Computed values

At the binary-encounter-Bethe (BEB) theory on G0W0 levels//ωB97X-D3(BJ) level, gaseous PH2(OiPr) (name: isopropoxyphosphine) (remark: not checked against measurements) shows a total cross section for ionization by electron impact at 70 eV of 14.5 Å², a total cross section for ionization by electron impact at 100 eV of 14.1 Å², a total cross section for ionization by electron impact at 200 eV of 11.2 Å², a total cross section for ionization by electron impact at 500 eV of 6.52 Å² and a total cross section for ionization by electron impact at 1000 eV of 3.94 Å².